Cu2O(100) model of the Cu native oxide, with 5.6 bridging OH sites per nm², reaction Ru(EtCp)2 → C14H17Ru* + H* (by C-H scission, and then H2O leaves to the gas; Ru(EtCp)2 = bis(ethylcyclopentadienyl)ruthenium) at a full inhibitor layer of aniline (bound by aniline + OH* → C6H6N* + H2O; 4.2 per nm²), less one molecule per cell,, cell footprint 1.43 nm² by HSE06-D3(BJ)//r²SCAN+rVV10 (remark: not checked against measurements) → reaction energy to the adsorbed products, relative to the separated reactants 0.30 eV, net reaction energy with reactants and products at infinite separation 1.46 eV
P_Al substitutional defect at the Σ5 (310)[001] symmetric tilt GB in CuAl2 (θ), site of lowest segregation energy, one solute atom per 0.91 nm² by r²SCAN → distance from the P solute to the nearest Al atom 2.42 angstrom, net Bader charge of the P solute -2.07 e, Voronoi volume V_V of solute P 16.5 Å^3
adsorbate-free CoSi2(111) cut to expose an intact Si-Co-Si sandwich layer, F atom (in BF2; bonded to B; one of 2 alike) of reacted BF3 (split into BF2 (on Co) and F (on Si)), surface coverage 0.91 nm⁻² by r²SCAN on r²SCAN+rVV10 geometries (remark: other products may be lower) → F Bader charge (ground state) -0.85 e, net Bader charge of the core-ionized fluorine atom, core-hole charge included -0.06 e, Bader electrons gained by the adsorbate upon core-hole creation (overestimates the charge transfer) 0.60
amorphous ternary oxide containing gallium and zinc in a mole ratio of 2 to 1, O atom (bonded to 1 Ga and 3 Zn; 3.75 Å from the defect) at interstitial H (charge -1; as H on metal; nearest metals Zn at 1.7 Å, Zn at 1.8 Å, Zn at 1.9 Å, Ga at 3.1 Å and Ga at 3.5 Å) by HSE06 on r²SCAN geometries (remark: such values missed their lab check; a learned potential made the glass; usually not the lowest form at this charge; includes a lasting rearrangement of the glass) → C_Q(¹⁷O) 3.43 MHz
amorphous InGaZnO4 (cooled at 3 K/ps), O atom (neighbours Ga at 1.87 Å (which has 5 O), Zn at 2.05 Å (4 O), In at 2.14 Å (6 O), Zn at 2.17 Å (5 O); 3.65 Å from the defect) at interstitial H (charge -1; as H on metal; nearest metals In at 1.9 Å, Zn at 1.9 Å, Zn at 2.5 Å, In at 3.2 Å and In at 3.3 Å) by HSE06 on r²SCAN geometries (remark: such values missed their lab check; a learned potential made the glass; usually not the lowest form at this charge; includes a lasting rearrangement of the glass; the sign means little, as η is near 1) → C_Q(¹⁷O) 3.62 MHz, η_Q 0.95
dissociation of adsorbed CH3C(CH3)NC into adsorbed CH3C(CH2)NC and H on Ni/Si-terminated NiSi(111) at a preadsorbed Si coverage of 13.0 nm⁻², 1.16 nm² of surface per periodic cell by RPBE//rev-vdW-DF2 (remark: the surface itself rearranges) → activation barrier for the back reaction starting from separately adsorbed products 1.11 eV
reaction Zr(N(CH3)2)(Cp)* → Zr(N(CH3)2)* + (Cp)* on Si-terminated ZrSi2(021) (axes c < a < b) by rev-vdW-DF2 (remark: the barrier may be too low, as DFT didn't follow the whole path; a much lower path may exist) → stretched Zr-C bond length in the TS geometry (bond breaking) 3.68 angstrom, magnitude of the imaginary frequency at the transition state in the rigid-slab approximation 52 1/cm, q_Bader(ads) at the TS 0.60 e, ZPE correction to the forward barrier -0.09 eV
polar o-phase (Pca21) ZrO2 (111) film with 10 layers of metal ions and vacuum on both sides, polar along c, both faces bare by r²SCAN+rVV10 (remark: not checked against measurements; includes the effect of the field from its faces' net charge) → surface excess energy per unit area relative to the parent crystal, averaged over both sides 1.743 J m⁻², ΔE vs. bulk monoclinic (P21/c) 283.7 meV per cation